First-principles data

Compound & Symmetry & Case & Method & Remark & Result \\
\hline
Hf2RuZn & P4/mmm & neutral Ru vacancy, 32-atom cell, from the pure elements & SevenNet-l3i5 (machine-learned potential) & - & formation energy 2.55 eV \\
Sc-Ti-In compound ScTi$_4$In$_5$ & P4/mmm, No. 123 & (101) slab, 11.9 Å thick film & r2SCAN & doubtful & surface energy 1.32 J/m2 \\
Nb$_4$CrN$_5$ (niobium chromium nitride) & I4/m, No. 87 & (001) slab, 4.3 Å thick film & HSE12s & - & calculated E$_{gap}$ 0.00 eV \\
KGaH2 & Cmcm & (001) surface, 4.5 Å film & HISS & - & ionization potential (IP) 3.51 eV \\
AgCuIn4 & Fmmm & neutral Ag interstitial, 24-atom cell & AM05 & doubtful & near-Fermi-level density of states (DOS, window half-width ≈ 0.4 eV) 0.302 states/eV per atom \\
Cu$_5$PdIn$_2$SnSb & Pm, No. 6 & - & PBEsol & - & mean atomic volume 17.0 Å³ per atom \\
HfNb$_7$Al$_2$C$_6$ (hafnium niobium aluminum carbide) & P3m1, No. 156 & - & LDA+SOC & - & near-Fermi-level density of states (DOS, window half-width ≈ 0.4 eV) 0.256 states/eV per atom \\
NiAuSn6 & R-3 & (10-10) surface, 5.5 Å film & PBEsol & - & surface energy 0.49 J/m2 \\
Lu-Ir compound Lu$_5$Ir$_2$ & C2/c, No. 15 & - & r2SCAN+SOC & doubtful: it includes the strain energy of another functional's geometry & formation enthalpy -0.76 eV/atom \\
ordered AlAs$_{0.25}$Sb$_{0.75}$ & I$\bar{4}$2m, No. 121 & neutral antimony monovacancy (site 2 of 3), 32-atom supercell, elemental reference states & PBEsol & - & formation energy 3.27 eV \\
Hf-Ti-Mn-Rh compound HfTiMnRh & - & film, in (110) orientation,, roughly 9 Å in thickness, outermost Mn sites occupied by Co & HSE06 & - & near-Fermi-level density of states (DOS, window half-width ≈ 0.2 eV) 0.297 states/eV per atom \\
HfTiMoCu & P4mm & (110) surface, 4.6 Å film & PBEsol & - & work function φ 4.21 eV \\
Pd3Au4Bi & I4/mmm & neutral Au vacancy, 32-atom cell, from the pure elements & SOGGA & doubtful: it includes the strain energy of another functional's geometry & formation energy 1.32 eV \\
Sn$_2$TeS$_6$ & P$\bar{3}$1m, No. 162 & free-standing 2D crystal, thickness of 4 layers & r2SCAN+D3(BJ) & doubtful: the cell may not be fully relaxed & energy of cleavage 0.30 J/m2 \\
YNb$_2$B$_6$ (yttrium niobium boride) & - & film, in (10$\bar{1}$0) orientation,, ~14 Å thick ({11-20} of the parent hexagonal lattice), outermost Nb replaced by Ta & HSE06 & - & near-Fermi-level density of states (DOS, window half-width ≈ 0.2 eV) 0.149 states/eV per atom \\
Sb$_3$AsSe$_6$ & P2$_1$/m, No. 11 & free-standing 2D crystal, thickness of 2 layers & LDA & - & electron affinity (EA) 4.80 eV \\
Ga$_3$N$_2$P & R3, No. 146 & tin dopant on a gallium site (next to 3 N and 1 P), 1-in-12 replacement & r2SCAN & - & calculated E$_{LUMO}$ − E$_{HOMO}$ 0.000 eV \\
enargite-type Cu$_3$SbS$_4$ & - & chromium dopant on an antimony site, 1-in-4 replacement & r2SCAN & - & cell parameter a 7.470 Å; unit-cell parameter b 6.489 Å; unit-cell edge length c 6.237 Å; average nearest-neighbor distance at the 4-coordinate dopant site 2.236 Å; per-atom volume change ΔV/V$_0$ -2.353 % \\
Nb2TiC3 & C2/m & neutral C vacancy (site 1 of 2), 36-atom cell, from the pure elements & optB88-vdW & doubtful: it includes the strain energy of another functional's geometry & formation energy 0.51 eV \\
ScNi6Si6 & P6/mmm & - & PBEsol & - & bulk modulus 189 GPa \\
kotulskite (PdTe) & P6$_3$/mmc, No. 194 & (11$\bar{2}$0) slab, 6.2 Å thick film & LDA & doubtful & near-Fermi-level density of states (DOS, window half-width ≈ 0.2 eV) 0.492 states/eV per atom \\
Sc4SiPS2 & I-4m2 & (100) surface, 13.1 Å film & r2SCAN+rVV10 & - & near-Fermi-level density of states (DOS, window half-width ≈ 0.2 eV) 0.228 states/eV per atom \\
Fe-Ni-Cu compound Fe$_5$Ni$_6$Cu & Cmmm, No. 65 & - & PBEsol & - & mean atomic volume 10.8 Å³ per atom \\
Fe-Zn compound Fe$_8$Zn & I4/mmm, No. 139 & (100) slab, 8.4 Å thick film & r2SCAN & - & surface energy 2.50 J/m2 \\